DFT results

Within r2SCAN+DMFT at 600 K with a fixed double counting, HfFe6Ge6 (P6/mmm) is found to have a T$_{vis}$ of a 10 nm metal film from DMFT of 23 %, a PM-phase bandgap E$_{g}$ in the DMFT calculation of optical spectra of 0.0 eV, an optical spectral weight ratio SW_DMFT/SW_band (0.5 eV cutoff) of 73 %, an optical absorption coefficient α at λ = 5000 nm (DMFT) of 28.0 per μm, a reflectance at a wavelength of 5000 nm from dynamical mean-field theory of 83 % and a share of incident solar energy absorbed by a flat surface in DMFT of 46.5 %.